Q: What does transition-state theory on r2SCAN+rVV10 give for the reaction Si-N + HF → Si-F + H-N of one molecule with one Si-N bond in hydrogenated amorphous silicon carbonitride (a-SiCN:H, 39 at.% H, Si36N22C28H54 cell) (at one 1.73 Å bond picked as typical, with the attacked Si bonded to 1 H and 3 N, and the leaving N to 3 Si at angles of 100° and 131° to the bond) (remark: not checked against measurements; the glass is a bond-switching model; the attacked bond doesn't fully break; a higher saddle may lie on the way; no tunnelling or back reaction)?
A: The pre-exponential factor including the ZPE term at 25 °C (log10 of the value in s⁻¹) is 12.5, the intrinsic rate constant at 400 °C with the molecule in place at the bond (log10 of the value in s⁻¹) is 1.7, the log10 of the number of reactions per bond per second at 400 °C when equilibrated with the gas at 1 bar is -1.2, the pre-exponential factor including the ZPE term at 400 °C (log10 of the value in s⁻¹) is 12.4, the intrinsic rate constant at 900 °C with the molecule in place at the bond (log10 of the value in s⁻¹) is 6.2 and the log10 of the number of reactions per bond per second at 900 °C when equilibrated with the gas at 1 bar is 1.7.

Task: estimate the transition-state theory on r2SCAN+rVV10 result for the reaction Si-CH3 + CH3OH → Si-OCH3 + CH4 of one molecule with one Si-CH3 bond in organosilicate glass (SiCOH) with two methyl groups to three Si (modelled as Si27C18O45H54) (at one 1.83 Å bond picked as typical, with the attacked Si bonded to 3 O and 1 C, and the leaving C to 3 H and 1 Si at angles of 109°, 111° and 112° to the bond) (remark: not checked against measurements; the glass is a bond-switching model; no tunnelling or back reaction).
Answer: pre-exponential factor including the ZPE term at 900 °C (log10 of the value in s⁻¹) 12.9

Q: What does transition-state theory on r2SCAN+rVV10 give for the reaction Si-C + H2 → Si-H + H-C of one molecule with one Si-C bond in Si40C44H60 model of a-SiC:H at 42 at% H (at one 1.89 Å bond picked as typical, with the attacked Si bonded to 4 C, and the leaving C to 2 H and 2 Si at angles of 105°, 107° and 115° to the bond) (remark: not checked against measurements; the glass is a bond-switching model; the highest of 2 saddles; no tunnelling or back reaction)?
A: The pre-exponential factor including the ZPE term at 900 °C (log10 of the value in s⁻¹) is 11.5.

Q: What does transition-state theory on r2SCAN+rVV10 give for the reaction Si-O + H2 → Si-H + H-O of one molecule with one Si-O bond in amorphous silicon oxycarbide with 9% C and no H (modelled as Si42C10O64) (at one 1.68 Å bond picked for a low product, with the attacked Si bonded to 3 O and 1 C, and the leaving O to 2 Si at an angle of 125° to the bond) (remark: not checked against measurements; the glass is a bond-switching model; no tunnelling or back reaction)?
A: The pre-exponential factor including the ZPE term at 25 °C (log10 of the value in s⁻¹) is 9.3, the intrinsic rate constant at 400 °C with the molecule in place at the bond (log10 of the value in s⁻¹) is -2.5, the log10 of the number of reactions per bond per second at 400 °C when equilibrated with the gas at 1 bar is -4.5, the pre-exponential factor including the ZPE term at 400 °C (log10 of the value in s⁻¹) is 9.2, the intrinsic rate constant at 900 °C with the molecule in place at the bond (log10 of the value in s⁻¹) is 2.3 and the log10 of the number of reactions per bond per second at 900 °C when equilibrated with the gas at 1 bar is 0.4.

Q: What does transition-state theory on r2SCAN+rVV10 give for the reaction Si-O + H2O → Si-OH + H-O of one molecule with one Si-O bond in amorphous SiO2 with one OH group to six Si (modelled as Si36O75H6) (at one 1.62 Å bond picked as typical, with the attacked Si bonded to 4 O, and the leaving O to 2 Si at an angle of 131° to the bond) (remark: not checked against measurements; the glass is a bond-switching model; no tunnelling or back reaction)?
A: The pre-exponential factor including the ZPE term at 25 °C (log10 of the value in s⁻¹) is 13.2, the intrinsic rate constant at 400 °C with the molecule in place at the bond (log10 of the value in s⁻¹) is 1.5, the log10 of the number of reactions per bond per second at 400 °C when equilibrated with the gas at 1 bar is -4.3, the pre-exponential factor including the ZPE term at 400 °C (log10 of the value in s⁻¹) is 12.3, the intrinsic rate constant at 900 °C with the molecule in place at the bond (log10 of the value in s⁻¹) is 5.8 and the log10 of the number of reactions per bond per second at 900 °C when equilibrated with the gas at 1 bar is -0.5.

Task: estimate the transition-state theory on r2SCAN+rVV10 result for the reaction Si-O + HCl → Si-Cl + H-O of one molecule with one Si-O bond in vitreous SiO2 (at one 1.62 Å bond picked as typical, with the attacked Si bonded to 4 O, and the leaving O to 2 Si at an angle of 142° to the bond) (remark: not checked against measurements; a learned potential made the glass; no tunnelling or back reaction).
Answer: pre-exponential factor including the ZPE term at 25 °C (log10 of the value in s⁻¹) 11.4, intrinsic rate constant at 400 °C with the molecule in place at the bond (log10 of the value in s⁻¹) -3.5, log10 of the number of reactions per bond per second at 400 °C when equilibrated with the gas at 1 bar -7.8, pre-exponential factor including the ZPE term at 400 °C (log10 of the value in s⁻¹) 11.6, intrinsic rate constant at 900 °C with the molecule in place at the bond (log10 of the value in s⁻¹) 2.9 and log10 of the number of reactions per bond per second at 900 °C when equilibrated with the gas at 1 bar -2.2

Q: What does transition-state theory on r2SCAN+rVV10 give for the reaction Si-F + HCl → Si-Cl + HF of one molecule with one Si-F bond in FSG (SiOF) with 7 at.% F (modeled as Si36F8O68) (at one 1.58 Å bond picked for a low transition state, with the attacked Si bonded to F at 1.58, O at 1.61, O at 1.61 and O at 1.61 Å, and the leaving F to 1 Si) (remark: not checked against measurements; the glass is a bond-switching model; no tunnelling or back reaction)?
A: The pre-exponential factor including the ZPE term at 900 °C (log10 of the value in s⁻¹) is 12.0.

Q: What does transition-state theory on r2SCAN+rVV10 give for the reaction Si-H + HBr → Si-Br + H2 of one molecule with one Si-H bond in hydrogenated silicon nitride glass (SiN:H, H atomic fraction 20%) represented by Si44N62H26 (at one 1.48 Å bond picked for a low product, with the attacked Si bonded to 1 H and 3 N, and the leaving H to 1 Si) (remark: not checked against measurements; the glass is a bond-switching model; no tunnelling or back reaction)?
A: The pre-exponential factor including the ZPE term at 900 °C (log10 of the value in s⁻¹) is 12.8.

Task: estimate the transition-state theory on r2SCAN+rVV10 result for the reaction Si-N + H2 → Si-H + H-N of one molecule with one Si-N bond in amorphous SiOCN with 11% H (modelled as Si40O40N18C10H14) (at one 1.73 Å bond picked for a low transition state, with the attacked Si bonded to 2 O, 1 N and 1 C, and the leaving N to 3 Si at angles of 107° and 135° to the bond) (remark: not checked against measurements; the glass is a bond-switching model; the highest of 2 saddles; the attacked bond doesn't fully break; no tunnelling or back reaction).
Answer: pre-exponential factor including the ZPE term at 900 °C (log10 of the value in s⁻¹) 8.9

Q: What does transition-state theory on r2SCAN+rVV10 give for the reaction Si-O + H2O → Si-OH + H-O of one molecule with one Si-O bond in BPSG (Si28B6P4O75 model, Si:B:P = 14:3:2) (at one 1.65 Å bond picked for a low product, with the attacked Si bonded to 4 O, and the leaving O to 1 P and 1 Si at an angle of 137° to the bond) (remark: not checked against measurements; the glass is a bond-switching model; rough, as the saddle's unstable mode wasn't resolved; no tunnelling or back reaction)?
A: The pre-exponential factor including the ZPE term at 900 °C (log10 of the value in s⁻¹) is 12.1.